Calculated properties

PtCu(001) slab in I41/amd, no. 141, 15.2 Å film | r²SCAN | average distance from each atom to its closest neighbor: 2.658 angstrom | distance between the top and bottom atomic planes of the slab: 13.29 angstrom | minimum atomic pair distance r_min: 2.646 angstrom
NbNi4Al5(110) slab in P4/mmm, no. 123, 8.1 Å film | HISS+SOC | near-Fermi-level density of states (DOS, window half-width ≈ 0.2 eV): 0.345 states/eV per atom
cubic zirconium pyrovanadate in Pa-3, no. 205, titanium substituting for vanadium, 1 in 8 | HSE06 | computed widest band gap in the vicinity of the Fermi level: 2.853 eV | total magnetization of the cell: 1 μ_B | maximum local spin moment: 0.274 μ_B [experiment: undoped ZrV2O7 (Pa-3): optical gap 2.05 eV (ceramic, 298 K, UV-vis absorption)]
Mg2Zr2Zn, thin (001)-oriented layer, about 10 Å thick (on the ordered crystal's own axes) | r²SCAN | near-Fermi-level density of states (DOS, window half-width ≈ 0.2 eV): 0.690 states/eV per atom
SrPb2O2BrCl in P-1, no. 2 | r²SCAN+rVV10 | mean atomic volume: 24.7 A^3/atom
Hf2Ge in I4/mcm, Lu substituting for Hf, 1 in 16 | PET-OMat-S (machine-learned potential) | substitutional energy: 0.40 eV
rutile vanadium(IV) oxide in P42/mnm, no. 136, tin substituting for vanadium, 1 in 8 | r²SCAN | near-Fermi-level density of states (DOS, window half-width ≈ 0.4 eV): 0.374 states/eV per atom | electron spin polarization in an energy window around EF: 99.80 % | total magnetization of the cell: 7 μ_B | maximum local spin moment: 1.186 μ_B
VNbCSn in P-3m1, no. 164 | mBEEF | near-Fermi-level density of states (DOS, window half-width ≈ 0.4 eV): 0.596 states/eV per atom
SrZn4O5 in C2/m | rigid-ion Morse (force field) | bulk modulus K: 108 GPa
Ag2InSe2S in Cc, no. 9, tin substituting for indium, 1 in 6 | r²SCAN | near-Fermi-level density of states (DOS, window half-width ≈ 0.4 eV): 0.478 states/eV per atom
HfRh2Zn in P4/mmm, no. 123, neutral interstitial carbon, 32-atom cell | EV93 | near-Fermi-level density of states (DOS, window half-width ≈ 0.4 eV): 0.282 states/eV per atom
RuPt7Al8 in Pm-3m | PBEsol (remark: doubtful) | near-Fermi-level density of states (DOS, window half-width ≈ 0.4 eV): 0.402 states/eV per atom | mixing enthalpy with respect to Pm-3m RuAl and Pm-3m PtAl: -16.49 meV per atom